Task: estimate the DFT (r2SCAN) result for trigonal Ru3CuAl6 (P3m1).
Answer: density of states within about 0.2 eV of the Fermi energy 0.450 states/eV per atom

Q: What does BEEF-vdW give for Ti2Fe2Rh2InAl (P-4m2)?
A: The density of states within about 0.2 eV of the Fermi energy is 0.198 states/eV per atom.

Task: estimate the DFT (r2SCAN) result for hexagonal Hf4Al3 (P6/mmm).
Answer: density of states within about 0.2 eV of the Fermi energy 0.357 states/eV per atom

Task: estimate the DFT (r2SCAN) result for RhNiCuPt2 (P3m1) (at 3 GPa).
Answer: density of states within about 0.2 eV of the Fermi energy 0.880 states/eV per atom, near-E_F spin polarization -35.90 % and largest atomic spin magnetic moment 1.070 Bohr magnetons

Task: estimate the DFT (r2SCAN) result for tetragonal Cr3RuAl4 (P4/mmm).
Answer: density of states within about 0.2 eV of the Fermi energy 0.326 states/eV per atom, near-E_F spin polarization -50.90 % and largest atomic spin magnetic moment 3.146 Bohr magnetons

Task: estimate the hybrid DFT (HSE06) result for Rh2PbAs (Pmc21).
Answer: density of states within about 0.2 eV of the Fermi energy 0.178 states/eV per atom

Task: estimate the LDA+SOC result for tetragonal NpSb2 (P4/nmm) (remark: not the ground state).
Answer: density of states within about 0.2 eV of the Fermi energy 1.725 states/eV per atom, largest atomic spin magnetic moment 2.684 Bohr magnetons and maximum absolute site-resolved orbital moment m_orb 3.361 Bohr magnetons
When NpSb2 (LaSb2 type, Cmce) is measured, the ordered moment is 1.9 μB (for Np).

Q: What does optB88-vdW give for orthorhombic La4AsPTe2 (Pmm2) (under biaxial strain of -2% in the (001) plane)?
A: The density of states within about 0.2 eV of the Fermi energy is 0.303 states/eV per atom.